Simulation summary

Crystal & Space group & Case & Theory & Result & experiment \\
\hline
ZrHfAl4C5 & R3m & -3% biaxial strain in the (11-20) plane & SevenNet-l3i5 (machine-learned potential) & energy relative to the unstrained cell 26.58 meV/atom; mean in-plane stress, positive in tension -12.04 GPa & - \\
Sr3Hf2SnO9 & P-3m1 & -1.6% biaxial strain in the (0001) plane & DFT (PBEsol) & mean electron effective mass 0.40 m_e & - \\
InSc2Y3N6 & P2/m & -0.75% uniaxial strain along [100] & DFT (PBE) & volume 13.4 Å³/atom & - \\
Ga2PAs & Pmn21 & +2% biaxial strain in the (001) plane, other dimensions held & HSE06@PBE & computed band gap 1.57 eV & unstrained GaP0.5As0.5 (alloy, F-43m): band gap 2.05 eV \\